DFT results

compound & space group & method & result \\
\hline
C25H31O2Rh & P1 & r2SCAN+rVV10 & volume 8.4 Å³ per atom \\
Cm2Tl3Pb3 & Pmmm & r2SCAN & calculated bandgap 0.00 eV \\